Crystal, System, Functional, Remark, Shortest N–Si bond [Å], Largest bond length d(N–Si) [Å], Substrate–adsorbate bond distance d(N–C) [Å]
bare β-Si3N4(0001), "surface N atom (bonded to 2 Si, and to C of the adsorbate; 0.2 Å below the adsorbate-free surface's top heavy atom; one of 3 alike) beside intact adsorbed W(CO)6, coverage 0.67 per nm²", r2SCAN+rVV10, "the surface is metastable, as it has a lower form", 1.75, 1.81, 1.40